Simulation summary

Crystal	Space group	Method	Effective hole mass parallel to b [m₀]	Hole effective mass at 16° from the a axis [m₀]
TiICl$_3$	#11	r²SCAN+rVV10	0.45	11